Compound & Case & Theory & Remark & Result \\
\hline
ZrO2 (Pca2₁) doped with Ti at 6.25% of the cation sublattice & polar-phase (001) in-plane lattice, ε∥ = +3%, this phase in its lowest-energy epitaxial orientation, single quasirandom Zr30Ti2O64 supercell & HSE06 on r²SCAN+rVV10 geometries & not checked against measurements & energy relative to the polar Pca21 film -20.4 meV per formula unit \\
C–OH bond cleavage in gas-phase C(OH) & - & r²SCAN-D4//ωB97X-D3(BJ) & not checked against measurements & bond dissociation energy at 0 K 5.56 eV \\